Calculated properties

α-Zn₂V₂O₇; r2SCAN meta-GGA; magnetization M 0.00 μB/atom